* gaseous HONO, name: nitrous acid: G0W0@ωB97X-D3(BJ)//ωB97X-D3(BJ) (remark: not checked against measurements) binding energy of the occupied level numbered 6 from the HOMO, degenerate sets counted once 23.6 eV, binding energy of the occupied level numbered 7 from the HOMO, degenerate sets counted once 33.2 eV, binding energy of the occupied level numbered 8 from the HOMO, degenerate sets counted once 38.0 eV
* gaseous BF(OH2), name: aquafluoroboron: G0W0@ωB97X-D3(BJ)//ωB97X-D3(BJ) (remark: not checked against measurements) binding energy of the occupied level numbered 6 from the HOMO, degenerate sets counted once 20.9 eV, binding energy of the occupied level numbered 7 from the HOMO, degenerate sets counted once 32.5 eV, binding energy of the occupied level numbered 8 from the HOMO, degenerate sets counted once 39.9 eV